{"compound": "tetragonal BiI2O2Y", "space_group": "P4mm, #99", "system": "+2% biaxial strain in the (001) plane", "method": "GW (G₀W₀@r²SCAN)", "calculated smallest direct gap [eV]": 3.435}
{"compound": "orthorhombic Ba4GaIn5Si2", "space_group": "Imm2, #44", "method": "PET-OMat-S (machine-learned potential)", "highest zone-centre vibration of the computed cell [cm⁻¹]": 227.3}
{"compound": "orthorhombic AgCu3K4", "space_group": "Pmm2, #25", "method": "r²SCAN+SOC", "density of states within about 0.4 eV of the Fermi level [states/eV per atom]": 0.362}
{"compound": "tetragonal Al2Se4Te", "space_group": "I4/m, #87", "system": "-2% uniaxial strain along [110]", "method": "LDA", "volume [Å³ per atom]": 24.3}
{"compound": "RbK2LaBr6", "space_group": "R3", "system": "+1% biaxial strain in the (0001) plane", "method": "MACE-MPA-0+D3(BJ) (machine-learned potential)", "volume [Å³ per atom]": 41.1}
{"compound": "Sr2TlTaO6", "space_group": "C2/m", "method": "MACE-MPA-0 (machine-learned potential)", "bulk modulus [GPa]": 127}
{"compound": "SrAl2C2", "space_group": "P-3m1", "method": "LDA", "formation energy [eV per atom]": -0.16}
{"compound": "orthorhombic Al4NP3", "space_group": "Amm2, #38", "method": "HSE12", "calculated band gap [eV]": 0.72}
{"compound": "rhombohedral CGe9", "space_group": "R3m, #160", "system": "+1.6% uniaxial strain along [0001], other dimensions held", "method": "r²SCAN", "remark": "without LO-TO splitting", "highest zone-center phonon [cm⁻¹]": 621}
{"compound": "rhombohedral AsCdSeY", "space_group": "R3m, #160", "method": "HISS+SOC", "calculated band gap [eV]": 2.04}
{"compound": "orthorhombic Ca2CuGaRh", "space_group": "Imm2, #44", "system": "at 2 GPa", "method": "PBEsol", "remark": "without LO-TO splitting", "highest zone-center phonon [cm⁻¹]": 242}
{"compound": "TaHf2MoCo2", "space_group": "Fmm2", "method": "PBEsol", "phonon-limited resistivity at 300 K [μΩ cm]": 88.8}